DFT results

CH2C(C)CCHCHC(C)CCHO* fragmentation step giving CCHCHC(C)CCHO* + CH2CC* on an Ru(0001) slab by harmonic transition-state theory on optB88-vdW//rev-vdW-DF2 (remark: the same calculation in rev-vdW-DF2 missed its lab check on barriers) → log10 of the forward rate constant in s⁻¹ (200 °C) 6.4, log10 of the forward rate constant in s⁻¹ (300 °C) 7.7, log10 of the forward rate constant in s⁻¹ (400 °C) 8.6, log10 of the backward rate constant in s⁻¹ (300 °C, per site at unit coverages) 4.2
the reaction CH3CCHC(CH2)O* + O* → CH2CCHC(CH2)O* + OH* on Mo(110) by harmonic transition-state theory on optB88-vdW//rev-vdW-DF2 (remark: the same calculation in rev-vdW-DF2 missed its lab check on barriers) → log10 of the forward rate constant in s⁻¹ (200 °C, per site at unit coverages) -2.6, log10 of the forward rate constant in s⁻¹ (300 °C, per site at unit coverages) 0.1, log10 of the forward rate constant in s⁻¹ (400 °C, per site at unit coverages) 2.0, log10 of the backward rate constant in s⁻¹ (300 °C, per site at unit coverages) 8.1